Calculated properties

Within RPBE ΔSCF on r²SCAN+rVV10 geometries, a C atom (bonded to 3 H and N; one of 8 alike) of intact adsorbed Zr(NMe2)4 on pristine NiAl(110) (coverage 1.08 per nm²) (remark: not checked against measurements) is found to have a C 1s core-electron binding energy shift ΔCEBE relative to C with 3 H and N as bonded neighbours in Zr(NMe2)4 vapour, after adding the work function of the surface without the adsorbate of -0.94 eV.

Within B2GP-PLYP-D3(BJ)//ωB97X-D3(BJ), the gas-phase dissociative electron attachment e⁻ + ZrCl3(acac) → ZrCl2(acac) + Cl⁻ (acac: acetylacetonato) (remark: not checked against measurements) is found to have a reaction threshold energy from thermochemistry at 0 K of 0.79 eV.

The reaction TiCl4 → TiCl3* + Cl* at a full inhibitor layer of bis(dimethylamino)dimethylsilane (bound by SiMe2(NMe2)2 → SiC4H12N* + C2H6N*; 1.1 per nm²) on pristine TiN(100) (1.78 nm² cell, gas at 10 Pa) was studied in transition-state theory on rev-vdW-DF2//r²SCAN+rVV10 (remark: not checked against measurements; the product can fall back, so it assumes a further step that takes 1 s; with estimated vibrations), where its common logarithm of the net per-site reaction rate in s⁻¹ at 150 °C, competition from other reactions ignored equals 2.0, its common logarithm of the net per-site reaction rate in s⁻¹ at 250 °C, competition from other reactions ignored equals 1.7 and its common logarithm of the net per-site reaction rate in s⁻¹ at 350 °C, competition from other reactions ignored equals 1.6.

A N interstitial in Nb (Im-3m) was studied in LAK + defect scattering theory, where its residual resistivity per atomic percent in the dilute limit equals 5.26 μΩ cm per at.%.